DFT results

* AgNaBr2 (R-3m), I substituting for Br, 1 in 14: HSE06 calculated widest gap near the Fermi level 3.514 eV, calculated gap between filled and empty levels 3.514 eV
* HfZrGe2O8 (I-4m2), Sb substituting for Ge (site 1 of 2), 1 in 6: r2SCAN calculated widest gap near the Fermi level 2.758 eV, calculated gap between filled and empty levels 0.039 eV